the Sc3Al(0001) surface (P6_3/mmc) (9.9 Å slab) was studied in r2SCAN meta-GGA, where its mean distance to the nearest neighbour equals 3.020 Å, its distance between the film's outermost nuclei equals 7.645 Å and its shortest distance between two atoms equals 2.961 Å.

the YbBiSb(010) surface (Amm2) (9.1 Å slab) was studied in DFT (PBE), where its mean distance to the nearest neighbour equals 3.133 Å, its distance between the film's outermost nuclei equals 7.295 Å and its shortest distance between two atoms equals 3.025 Å.

Within DFT-LDA, the rock salt hafnium carbide(110) surface (6.5 Å slab) is found to have a mean distance to the nearest neighbour of 2.146 Å, a distance between the film's outermost nuclei of 4.624 Å and a shortest distance between two atoms of 2.137 Å.

the KAg3Se2(100) surface (C2/m) (7.5 Å slab) was studied in DFT (PBE), where its mean distance to the nearest neighbour equals 2.762 Å, its distance between the film's outermost nuclei equals 5.629 Å and its shortest distance between two atoms equals 2.608 Å.

The (001) surface of ZrSiSe (P4/nmm) (16.7 Å film) was studied in DFT (PBEsol), where its mean distance to the nearest neighbour equals 2.687 Å, its distance between the film's outermost nuclei equals 14.78 Å and its shortest distance between two atoms equals 2.548 Å.

the CuBiOTe(100) surface (P4/nmm) (6.0 Å slab) was studied in DFT (PBEsol), where its mean distance to the nearest neighbour equals 2.355 Å, its distance between the film's outermost nuclei equals 4.459 Å and its shortest distance between two atoms equals 2.155 Å.

The (11-20) surface of ZnPtAs2 (R3m) (8.2 Å film) was studied in DFT (PBE), where its mean distance to the nearest neighbour equals 2.452 Å, its distance between the film's outermost nuclei equals 7.022 Å and its shortest distance between two atoms equals 2.380 Å.

Within DFT (PBEsol), the (101) surface plane of Bi2O2Se (bismuth oxyselenide) (I4/mmm) (7.4 Å slab) is found to have a mean distance to the nearest neighbour of 2.314 Å, a distance between the film's outermost nuclei of 5.798 Å and a shortest distance between two atoms of 2.155 Å.